Simulation summary

Within harmonic transition-state theory on optB88-vdW//rev-vdW-DF2, CH3NH2* decomposition to CH3* + NH2* on an Si-terminated MnP-type RhSi(011) slab with axes labelled so that b < a < c (remark: the same calculation in rev-vdW-DF2 missed its lab check on barriers) is found to have a log10 of the forward rate constant in s⁻¹ at 200 °C of -4.0, a log10 of the forward rate constant in s⁻¹ at 300 °C of -0.9, a log10 of the forward rate constant in s⁻¹ at 400 °C of 1.2, a log₁₀(k_−1/s⁻¹), reverse step, per site with θ = 1 for each reacting adsorbate, T = 300 °C of -9.7 and a log10 of the reactive sticking coefficient at 300 °C of -5.7. Within r2SCAN+rVV10, FE HfO2(001) (Pca2_1) between Si-terminated CoSi2(001) plates with no voltage across them (thickness = 8 cation planes, misfit strain applied to the fluorite-type CoSi2 electrodes, abrupt interfaces and a single domain assumed, polarization w.r.t. nonpolar cubic fluorite) (remark: not checked against measurements) is found to have an electrode ε2 (lower principal value, matched to film, tensile +) of -5.6 % and a principal strain ε_max of the electrode constrained to the film lattice (negative if compressive) of -1.6 %.